Calculated properties

formula & case & theory & remark & isotropic ⁶¹Ni hyperfine coupling a [MHz] \\
\hline
sinoite (disilicon dinitride oxide) & Ni at the Si position, charge -1, spin 3/2, about C1 symmetry, nucleus: Ni with 1 O at 1.78 Å and 3 N at 1.87 to 1.88 Å, part of the defect and with the most spin & DD-PBE0 on HSE06 geometries & transition-metal guests' couplings missed their lab check; much of the isotropic part may be the PAW potential's error; the orbital term is left out, and may be large & 65.8 \\